Simulation summary

MACE-MPA-0 (machine-learned potential) run on monoclinic Ti2HfN3 (P2/m, No. 10) finished: shear modulus (Hill average) = 142.8 GPa, Young's modulus (Hill average) = 361.2 GPa, Poisson's ratio (Hill average) = 0.265
EAM (force field) run on monoclinic Al3Cu2Ag (C2, No. 5) (remark: without LO-TO splitting) finished: highest zone-center phonon = 305 cm⁻¹
MACE-MPA-0 (machine-learned potential) run on trigonal Zn3Cd2MgO6 (P31m, No. 157) finished: bulk modulus = 106 GPa
BLYP run on orthorhombic AlIn2PAs2 (Imm2, No. 44) finished: hole mass (harmonic mean over directions) = 0.104 m_e
WC run on NaLiNb2O6 (R3), W substituting for Nb (site 1 of 2), 1 in 8 finished: computed widest gap near the Fermi level = 2.253 eV, computed gap between filled and empty levels = 0.000 eV
PBEsol run on SiGe (Cm), neutral Li interstitial, under -2% of biaxial strain in the (11-20) plane ({110} on the underlying cubic axes), 32-atom cell finished: computed gap between filled and empty levels = 0.000 eV
r²SCAN run on AuGa (Pnma), (100) surface, 12.4 Å film (remark: doubtful: it includes the strain energy of another functional's geometry) finished: surface energy = 0.95 J/m²
PBE run on Ga3PAsSb (P3m1), (11-20) surface, 8.1 Å film finished: computed band gap = 0.92 eV
PBEsol run on trigonal HfSiC2(11-20) (P3m1, No. 156), 8.4 Å thick film finished: surface energy = 1.56 J/m²
PBEsol run on HAlO2, two-dimensional crystal finished: mean in-plane Young's modulus of the sheet = 174.8 N/m
WC run on TiNi5 (F-43m), neutral Ni-on-Ti antisite, 24-atom cell finished: density of states within about 0.4 eV of the Fermi level = 1.275 states/eV per atom
HSE06@PBE run on Na3HF2 (C2/m), (001) surface, 19.0 Å film finished: ionization energy = 5.44 eV
PET-OMat-S (machine-learned potential) run on W3Ag (Pm-3m), (111) surface, 4.6 Å film finished: surface energy = 2.08 J/m²
r²SCAN run on monoclinic Al2InN3 (Cm, No. 8), C on the N site (site 2 of 6), 1 in every 18 substituted finished: lattice constant a = 12.06 Å, lattice constant b = 3.216 Å, lattice constant c = 7.778 Å, mean distance from the doped site to its 4 nearest neighbours = 2.016 Å, change in volume per atom = 0.753 %
PBEsol+D3(BJ) run on PbSiGe2 (R3m), (11-20) surface, 10.4 Å film finished: work function = 4.60 eV
HSE06 run on orthorhombic disilicon dinitride oxide (Si2N2O) (Cmc2_1, No. 36) finished: computed widest gap near the Fermi level = 6.455 eV, computed gap between filled and empty levels = 6.455 eV
HSE06 run on ZrSnS2Se2 (Pm), sheet, 2 layers (remark: doubtful) finished: ionization energy = 6.61 eV
LDA run on MgCdO2 (P-4m2) finished: computed band gap = 0.98 eV
PBE run on GaSb (P3m1), Si substituting for Ga, 1 in 18 (remark: doubtful: it includes the strain energy of another functional's geometry) finished: substitution energy = 0.97 eV
PW91 run on monoclinic ReMoS4 (Cm, No. 8), two-dimensional crystal, 3L finished: work function = 4.50 eV
PBE run on orthorhombic tantalum(V) oxide (Ta2O5) (Cmmm, No. 65), (0 1 0) surface, 6.6 Å thick film finished: surface energy = 0.63 J/m²
GFN1-xTB (tight binding) run on CSi4 (C2/m) finished: density of states within about 0.4 eV of the Fermi level = 0.091 states/eV per atom
PBEsol run on Cd2AsI (R3m), neutral Cd vacancy (4-fold site), 28-atom cell (remark: doubtful: the moment doesn't fit the electron count, so bands are partly filled on this k-mesh) finished: net spin moment of the cell = 1 μB, largest spin moment on one atom = 0.308 μB
MACE-MPA-0+D3(BJ) (machine-learned potential) run on orthorhombic GaInCdO4 (Imma, No. 74) finished: volume = 12.9 Å³ per atom